{"compound": "aqueous Si(OH)3-NHBH2 + HF reaction (Si–N cleavage, SiBN cluster model)", "system": "3 further explicit waters, etchant at 1 mol/L, associative path", "method": "LC-ωPBE-D3(BJ)/SMD//B3LYP-D4", "remark": "this method missed its lab check", "Gibbs energy of the reactant complex relative to the separated reactants (25 °C) [kJ/mol]": 18.5, "Gibbs energy of the first transition state relative to the separated reactants (Si-F forms and H transfer, 25 °C) [kJ/mol]": 62.1, "Gibbs energy of the intermediate relative to the separated reactants (adduct, 25 °C) [kJ/mol]": 41.6, "Gibbs energy of the second transition state relative to the separated reactants (Si-N breaks and H transfer, 25 °C) [kJ/mol]": 73.1, "Gibbs energy of the product complex relative to the separated reactants (25 °C) [kJ/mol]": -38.9}